Computed values

We ran r2SCAN on Mn2OS (space group No. 187) (at 10 GPa) (remark: doubtful) and found that its Fermi-surface average of vF is 2.556 10⁵ m/s.

When rock-salt europium monoxide (-0.5% uniaxial strain along [111]) is calculated with LDA, the Fermi-surface average of vF is 1.390 10⁵ m/s and the maximum local spin moment is 6.664 μ_B. In experiments on unstrained EuO (rock salt, Fm-3m), the ordered moment is 6.9 μB (for Eu).

We ran RPBE on CoAgAl (space group No. 107) (+1.6% uniaxial strain along [001]) and found that its Fermi-surface average of vF is 4.316 10⁵ m/s.

We ran PBEsol on hcp indium (started as hcp) (remark: doubtful) and found that its Fermi-surface average of vF is 13.58 10⁵ m/s.

We ran r2SCAN+rVV10 on BaBi2Pb (space group No. 123) (remark: doubtful) and found that its Fermi-surface average of vF is 6.375 10⁵ m/s.

When CsCl-type VMn is calculated with vdW-DF-cx, the Fermi-surface average of vF is 5.120 10⁵ m/s, the modulus of rigidity (Hill average) is 137.9 GPa, the E_VRH is 355.1 GPa, the single-crystal elastic constant C11 is 551.9 GPa, the single-crystal elastic constant C12 is 142.5 GPa and the single-crystal elastic constant C44 is 105.3 GPa.

We ran PBE on Sn2GeC (space group No. 115) (-1% biaxial strain in the (001) plane) and found that its Fermi-surface average of vF is 3.842 10⁵ m/s, its total energy per atom referenced to zero strain is 1.893 meV/atom and its mean biaxial stress (tension positive) is -1.109 GPa.

When simple cubic antimony (at 8 GPa) is calculated with r2SCAN, the Fermi-surface average of vF is 17.21 10⁵ m/s.

When BaPb (space group No. 63) is calculated with LDA (remark: doubtful), the Fermi-surface average of vF is 3.813 10⁵ m/s.

We ran PBE on PbSiGe2 (space group No. 156) (-1.5% biaxial strain in the (0001) plane) (remark: doubtful) and found that its Fermi-surface average of vF is 4.983 10⁵ m/s.

When InSbPAs (space group No. 25) is calculated with PBE (remark: doubtful), the Fermi-surface average of vF is 6.393 10⁵ m/s.

We ran r2SCAN on Rh (rhodium) (space group No. 194) (remark: doubtful) and found that its Fermi-surface average of vF is 4.324 10⁵ m/s.

We ran WC on body-centered cubic silver and found that its Fermi-surface average of vF is 13.57 10⁵ m/s.

When La2CdPb (space group No. 38) is calculated with RPBE, the Fermi-surface average of vF is 1.775 10⁵ m/s.

We ran PBE on PdPtPI (space group No. 156) (on the lattice of PdPtAsI) (remark: doubtful) and found that its Fermi-surface average of vF is 3.448 10⁵ m/s.

When B2 IrAl is calculated with LDA, the Fermi-surface average of vF is 4.434 10⁵ m/s.